GeSiN2O (Cm) (-2.4% uniaxial deformation along [001]) was studied in HSE06@PBE, where its computed smallest direct gap equals 5.224 eV.

Within HSE06@PBE, monoclinic K2SnCl6 is found to have a computed smallest direct gap of 4.251 eV.